## ZrSiO4 (space group I41/amd), Al at the Si position (Al_Si), charge 0, spin 1/2, about Cs symmetry, nucleus: Zr with 8 O at 2.07 to 2.30 Å, 2.22 Å from the atom with the most spin
DD-PBE0 on HSE06 geometries results
remark: a lower, rearranged state exists; the isotropic part lacks core polarization
anisotropic component (A∥ − A_iso)/2 of the ⁹¹Zr hyperfine tensor: 0.62 MHz

## HfZrO4 (space group Pc), Y at the Hf position complexed with Sc at the Hf position (Y_Hf–Sc_Hf), polar orthorhombic phase, Hf and Zr in alternate (001) planes, charge -1, spin 1/2, about C1 symmetry, nucleus: Zr with 7 O at 2.04 to 2.24 Å, 2.14 Å from the atom with the most spin
r2SCAN on HSE06 geometries results
remark: this charge is never the stable one; the isotropic part lacks core polarization; in a test radical the isotropic part was over 25% off the all-electron value
anisotropic component (A∥ − A_iso)/2 of the ⁹¹Zr hyperfine tensor: 0.36 MHz

## monoclinic ZrO2 (space group P21/c), O-site vacancy complexed with Nb at the Zr position (V_O–Nb_Zr), charge 0, spin 1/2, on the O site with 4 Zr at a mean 2.21 Å, about C1 symmetry, nucleus: Zr with 6 O at 2.03 to 2.31 Å, 3.35 Å from the atom with the most spin
r2SCAN on HSE06 geometries results
remark: hardly checked against measurements for such a metal; the isotropic part lacks core polarization; in a test radical the isotropic part was over 25% off the all-electron value
anisotropic component (A∥ − A_iso)/2 of the ⁹¹Zr hyperfine tensor: 1.72 MHz